Simulation summary

r2SCAN meta-GGA run on GaAs (space group F-43m, No. 216), Ga on As's site at the Ga core of the 90° Shockley partial, Burgers vector 1/6⟨112⟩, line along ⟨110⟩, glide plane (111), core structure: glide set, with the double-period reconstruction, one defect per 16.0 Å of line (remark: this method missed its lab check in Si) finished: dislocation binding energy with the Fermi level at the middle of the band gap, positive if attractive, defect charge -1 in the bulk and 0 at the dislocation core = 1.18 eV, defect–dislocation interaction energy at defect charge q = +1, with attraction counted as positive = 1.58 eV, defect–dislocation interaction energy at defect charge q = 0, with attraction counted as positive = 1.45 eV
HSE06 on r2SCAN geometries run on Si (space group Fd-3m, No. 227), Sb dopant on the Si lattice site at the Shockley partial with 30° between its line and Burgers vector, Burgers vector 1/6⟨112⟩, line along ⟨110⟩, glide plane (111), core structure: glide set, with its core atoms paired along the line, one defect per 15.4 Å of line (remark: the same calculation in r2SCAN missed its lab check) finished: defect–dislocation interaction energy at defect charge q = +1, with attraction counted as positive = 0.20 eV
r2SCAN meta-GGA run on GaN (space group P63mc), Mn on Ga's site at the threading edge (a-type) dislocation, Burgers vector 1/3⟨11-20⟩, line along [0001], glide plane (1-100), core structure: 5/7 ring, one defect per 10.4 Å of line (remark: this method missed its lab check in Si) finished: binding energy to the dislocation, positive if they attract, Fermi level 51% of the way up the gap, charge +1 at the core and -1 in the bulk = 1.46 eV, defect–dislocation interaction energy at defect charge q = +1, with attraction counted as positive = 1.66 eV, defect–dislocation interaction energy at defect charge q = 0, with attraction counted as positive = 0.93 eV, defect–dislocation interaction energy at defect charge q = -1, with attraction counted as positive = 0.89 eV
r2SCAN meta-GGA run on SiC (space group P63mc, No. 186), nickel interstitial at the 90-degree Si-core basal-plane Shockley partial, 4H polytype, Burgers vector 1/3⟨1-100⟩, line along ⟨11-20⟩, glide plane (0001), core structure: glide set, with the double-period reconstruction, one defect per 12.3 Å of line (remark: this method missed its lab check in Si) finished: defect–dislocation interaction energy at defect charge q = 0, with attraction counted as positive = 1.47 eV, defect–dislocation interaction energy at defect charge q = +1, with attraction counted as positive = 2.18 eV
r2SCAN meta-GGA run on CdTe (space group F-43m, No. 216), Mg substituting for Cd at the Cd core of a 30° Shockley partial, Burgers vector 1/6⟨112⟩, line along ⟨110⟩, glide plane (111), core structure: glide set, unreconstructed, one defect per 18.5 Å of line (remark: this method missed its lab check in Si; only the best place tried, as it's hardly bound or is repelled) finished: defect–dislocation interaction energy at defect charge q = 0, with attraction counted as positive = 0.01 eV
RPBE on PBEsol geometries run on W (space group Im-3m, No. 229), Zn_W at a ⟨100⟩-type edge dislocation, Burgers vector b = ⟨100⟩, ξ = ⟨011⟩, glide on (011), linear defect density of 1 per 8.9 Å (remark: the same calculation in r2SCAN missed its lab check) finished: E_b to the dislocation, positive if attractive = 1.54 eV
RPBE on PBEsol geometries run on Rh (space group Fm-3m), Cr on Rh's site at the 1/2⟨110⟩ 60° dislocation, Burgers vector 1/2⟨110⟩, line along ⟨110⟩, glide plane (111), one defect per 8.0 Å of line (remark: the same calculation in r2SCAN missed its lab check in other metals) finished: E_b to the dislocation, positive if attractive = 0.13 eV
RPBE on PBEsol geometries run on Ir (space group Fm-3m, No. 225), molybdenum replacing iridium at the 60-degree (1/2)⟨110⟩ dislocation, b = 1/2⟨110⟩, line direction ⟨110⟩, slip plane (111), defect spacing of 8.1 Å along the line (remark: the same calculation in r2SCAN missed its lab check in other metals) finished: E_b to the dislocation, positive if attractive = 0.25 eV
r2SCAN on PBEsol geometries run on Mo (space group Im-3m, No. 229), substitutional Zn (Mo site) at the mixed-character 1/2⟨111⟩ dislocation with 71° between line and Burgers vector, b = 1/2⟨111⟩, line direction ⟨111⟩, slip plane (110), defect spacing of 8.1 Å along the line (remark: this method missed its lab check in other metals) finished: E_b to the dislocation, positive if attractive = 0.74 eV
r2SCAN meta-GGA run on Ge (space group Fd-3m, No. 227), cobalt interstitial at the Lomer edge dislocation, Burgers vector 1/2⟨110⟩, line along ⟨110⟩, glide plane (001), core structure: 5/7 ring, one defect per 16.1 Å of line (remark: this method missed its lab check in Si; the clean dislocation would itself be charged; the crystal between the cell's cores is strongly sheared) finished: defect–dislocation interaction energy at defect charge q = +1, with attraction counted as positive = 0.14 eV